Simulation summary

With strained cells' levels (r2SCAN, without spin-orbit coupling), we obtain for CdAsP (space group I2_12_12_1) (temperature: 600, bands: hse06, carriers: electrons, doping: 19) an electron deformation potential of 3.9 eV.

With strained cells' levels (r2SCAN, without spin-orbit coupling), we obtain for stannite-type Cu2CdSiTe4 an electron deformation potential of 4.5 eV.

Calculations on SbAsTe3 (space group Pnma) with strained cells' levels (r2SCAN, without spin-orbit coupling) yield an electron deformation potential of 3.1 eV.

With strained cells' levels (r2SCAN, without spin-orbit coupling), we obtain for BeGeSb2 (space group I-42d) an electron deformation potential of 1.1 eV.

Calculations on Cu2ZnO4 (space group I4_1/amd) with strained cells' levels (r2SCAN, without spin-orbit coupling) yield an electron deformation potential of 2.1 eV.

With strained cells' levels (r2SCAN, without spin-orbit coupling), we obtain for CuSbTeSe (space group Pnma) (temperature: 600, bands: hse06, carriers: electrons, doping: 19) an electron deformation potential of 4.2 eV.

With strained cells' levels (r2SCAN, without spin-orbit coupling), we obtain for Ag2AlBTe4 (space group I-4) (temperature: 900, bands: hse06, carriers: electrons, doping: 19) an electron deformation potential of 5.0 eV.

Calculations on Ag2ZnSiTe4 (space group I-4) (temperature: 600, bands: hse06, carriers: electrons, doping: 19) with strained cells' levels (r2SCAN, without spin-orbit coupling) yield an electron deformation potential of 5.6 eV.

Calculations on Ag2HgSiTe4 (space group I-4) (temperature: 300, bands: hse06, carriers: electrons, doping: 19) with strained cells' levels (r2SCAN, without spin-orbit coupling) yield an electron deformation potential of 5.7 eV.

Calculations on Th3Sb4 (space group I-43d) (temperature: 600, bands: hse06, carriers: electrons, doping: 19) with strained cells' levels (r2SCAN, without spin-orbit coupling) yield an electron deformation potential of 3.2 eV.

With strained cells' levels (r2SCAN, without spin-orbit coupling), we obtain for perovskite sodium metaantimonate (temperature: 300, bands: hse06, carriers: electrons, doping: 19) an electron deformation potential of 7.8 eV.

Calculations on TlScSe2 (space group R-3m) (temperature: 300, bands: hse06, carriers: electrons, doping: 19) with strained cells' levels (r2SCAN, without spin-orbit coupling) yield an electron deformation potential of 1.6 eV.

With strained cells' levels (r2SCAN, without spin-orbit coupling), we obtain for Au2SbAsTe2 (space group Cc) (temperature: 600, bands: hse06, carriers: electrons, doping: 19) an electron deformation potential of 2.2 eV.

With strained cells' levels (r2SCAN, without spin-orbit coupling), we obtain for Bi4CuGeIr7Te3Se8 (space group R3) (temperature: 600, bands: hse06, carriers: electrons, doping: 19) an electron deformation potential of 3.7 eV.

Calculations on hexagonal perovskite barium nickel trioxide (temperature: 600, bands: hse06, carriers: electrons, doping: 19) with strained cells' levels (r2SCAN, without spin-orbit coupling) yield an electron deformation potential of 1.5 eV.

With strained cells' levels (r2SCAN, without spin-orbit coupling), we obtain for silicon sesquitelluride (space group P6_122) an electron deformation potential of 2.3 eV.